First-principles data

crystal, symmetry, method, calculated energy band gap [eV]
AlAgV2, "Pmma, No. 51", r2SCAN meta-GGA, 0.00
NiCdMg3Ca2S7, "P1, No. 1", HSE06 hybrid DFT, 3.03
CuWF8, P-1, r²SCAN+rVV10, 1.41
Be2B2O5, C2, HSE06 hybrid DFT, 7.96
Cs5CBr4, P-1, HSE06 hybrid DFT, 3.52
MnCa2GeO6, "P2_1/c, No. 14", r2SCAN meta-GGA, 1.59
HgBH3Te, Pnma, HSE06 hybrid DFT, 3.25
Sn3O2, "P2_1, No. 4", r²SCAN+rVV10, 0.00